Crystal; Theory; Remark; Mean Fermi velocity [10⁵ m/s]
AuCu3-type In3Y; PBE; doubtful; 6.595